DFT results

PET-OMat-S (machine-learned potential) predicts that orthorhombic MnNi5PtRu (Immm) has a bulk modulus of 185 GPa.
PBEsol predicts that monoclinic NaP4ScZn4 (P2/m) has a bulk modulus of 77 GPa.
PBEsol gives trigonal Cu2GaO4Sc (P-3m1) a bulk modulus of 154 GPa.
MACE-MPA-0+D3(BJ) (machine-learned potential) predicts that monoclinic MgO6Sn2Zn (Cm) has a bulk modulus of 97 GPa.
PBE predicts that HgZnS2 (P3m1) has a bulk modulus of 58 GPa.
SevenNet-0 (machine-learned potential) gives trigonal GePd6Si2 (P3) (remark: doubtful: it relaxed to a cell whose proportions differ from the given one's by over 8%) a bulk modulus of 153 GPa.
PET-OMat-S (machine-learned potential) predicts that trigonal Al9Cu2Ni2Ti2 (P3m1) has a bulk modulus of 104 GPa.
LDA predicts that cubic Te (Pm-3m) has a bulk modulus of 61 GPa. In experiments on Te (P3121), the bulk modulus is 23 GPa (298 K).